Simulation summary

Zr5Sc3Pb8 (space group Cm, no. 8)
functional: MS-B86bl
remark: doubtful: it includes the strain energy of another functional's geometry
alloy formation enthalpy from the Pnma parent compounds ScPb and ZrPb: -1.800 meV/atom